PBEsol predicts that a single Ru adatom on TiN(111), with a full layer of NH in the places of the next N (unreacted with the surface) (remark: the same calculation in r2SCAN+rVV10 missed its lab check; an idealized termination) has a binding energy against the free atom (positive if bound) of 4.45 eV.
HSE06+D3(BJ)//r2SCAN+rVV10 gives a single Ir adatom on 4H-SiC(0001), with one H on each top Si atom (reacted surface configurations included) (remark: the same calculation in r2SCAN+rVV10 missed its lab check; it reacts with the surface, and a lower structure may well be missing) a binding energy against the free atom (positive if bound) of 4.60 eV.
r2SCAN+rVV10 gives an isolated W adatom on clean, distorted cubic TaN(100) (without surface reaction) (remark: this method missed its lab check; rests on an intact structure that is metastable against reacting with the surface; the slab's magnetism may be an artefact; a soft, vacancy-free slab, unlike the real crystal) a binding energy against the free atom (positive if bound) of 4.20 eV.
RPBE predicts that Bi/W(110) (single adatom) (without surface reaction) (remark: the same calculation in r2SCAN+rVV10 missed its lab check) has a binding energy against the free atom (positive if bound) of 3.77 eV.
PBEsol predicts that Pd/Ru(0001) (single adatom) (without surface reaction) (remark: the same calculation in r2SCAN+rVV10 missed its lab check) has a binding energy against the free atom (positive if bound) of 4.11 eV.
PBEsol gives a single Au adatom on α-cristobalite SiO2(101) with 4.9 single silanols per nm² (without surface reaction) (remark: the same calculation in r2SCAN+rVV10 missed its lab check) a binding energy against the free atom (positive if bound) of 0.45 eV.
PBEsol gives a single In adatom on Mo(110) (unreacted with the surface) (remark: the same calculation in r2SCAN+rVV10 missed its lab check) a binding energy against the free atom (positive if bound) of 3.35 eV.
HSE06+D3(BJ)//r2SCAN+rVV10 gives a single tungsten atom supported on bare α-MoO$_{3}$(010) (without surface reaction) (remark: the same calculation in r2SCAN+rVV10 missed its lab check; an atom lies within the surface; rests on an intact structure that is metastable against reacting with the surface; the program warned about an electronic state) a binding energy against the free atom (positive if bound) of 7.32 eV.
PBEsol gives a single Cu adatom on Si(111), with one CH3 on each top Si atom (without surface reaction) (remark: the same calculation in r2SCAN+rVV10 missed its lab check; an atom lies within the surface) a binding energy against the free atom (positive if bound) of 2.62 eV.
RPBE predicts that Ir/Ag(111) (single adatom) (without surface reaction) (remark: the same calculation in r2SCAN+rVV10 missed its lab check) has a binding energy against the free atom (positive if bound) of 2.59 eV.
rev-vdW-DF2 gives a single In adatom on graphene (unreacted with the surface) (remark: the same calculation in r2SCAN+rVV10 missed its lab check) a binding energy against the free atom (positive if bound) of 0.90 eV.
HSE06+D3(BJ)//r2SCAN+rVV10 gives a single Ta atom adsorbed on monolayer WS$_{2}$ (without surface reaction) (remark: the same calculation in r2SCAN+rVV10 missed its lab check) a binding energy against the free atom (positive if bound) of 2.29 eV.